Calculated properties

## TaWS₂Se₂ in No. 6
r2SCAN+D3(BJ) results
formation energy: -0.93 eV per atom

## Cd₄S₂TeSe in No. 121
PBEsol results
mean electron effective mass: 0.07 electron masses

## YTaSi₂ in No. 26
r2SCAN results
volume: 17.8 Å³ per atom

## PtRuNi₂Ge₄ in No. 6
PET-OMat-S (machine-learned potential) results
formation energy: -0.31 eV per atom